Simulation summary

RbLuMnSe3 in Cmcm
functional: r2SCAN+rVV10 shifted to the HSE06 gap
E$_{onset}$ (direct absorption, α = 1/μm): 3.24 eV
calculated blueshift of the absorption onset from the bandgap: 0.22 eV
E$_{onset}$ (direct absorption, α = 10/μm): 3.33 eV
optical absorption coefficient for vertical transitions at a wavelength of 589 nm: 0.00 per μm
theoretical maximum power conversion efficiency of a 0.5 μm thick solar cell from direct absorption: 2.6 %

BaAu2In3 in C2/m
functional: DFT-r2SCAN
avg. Bader charge (Ba): 1.32 e
avg. Bader charge (Au): -1.08 e
avg. Bader charge (In): 0.28 e